{"compound": "LaBi3S6", "space_group": "P2_1/m", "system": "p-type carriers", "method": "HSE06 + spin-orbit coupling", "Seebeck coefficient S at room temperature and doping concentration 1e+18 cm⁻³ [μV/K]": 606, "Seebeck coefficient S at room temperature and doping concentration 1e+19 cm⁻³ [μV/K]": 409, "Seebeck coefficient S at room temperature and doping concentration 1e+20 cm⁻³ [μV/K]": 219, "Seebeck coefficient S at room temperature and doping concentration 1e+21 cm⁻³ [μV/K]": 57}
{"compound": "Ag2CdSiSe4", "space_group": "I-42m", "method": "HSE06 + spin-orbit coupling", "undoped Seebeck coefficient at 900 K [μV/K]": -560}
{"compound": "tin disulfide (SnS2)", "space_group": "R-3m", "method": "r2SCAN+rVV10", "per cent change in a-axis length for a unit-cell volume change of 1 per cent": 0.09, "percent change in lattice parameter c per 1% change in volume": 0.82}
{"compound": "LuGa2", "space_group": "Imma", "method": "DFT-r2SCAN", "SC gap [meV]": 0.069, "London penetration length [nm]": 51, "ξ [nm]": 1300, "Sommerfeld constant γ including the electron-phonon factor (1 + λ) [mJ/(K² mol of formula units)]": 4.4, "density of states at the Fermi level for both spins [per eV per atom]": 0.43, "free-carrier plasma frequency [eV]": 4.7}